Calculated properties

Task: estimate the PET-OMat-S (machine-learned potential) result for Ti6GaSb (space group P-6m2).
Answer: atomic volume 17 Å3/atom

Q: What does GGA-PBEsol give for monoclinic GaAlO3 (space group C2/m, monoclinic) (-0.8% uniaxial strain parallel to [100])?
A: The electron effective mass m* is 0.31 m₀.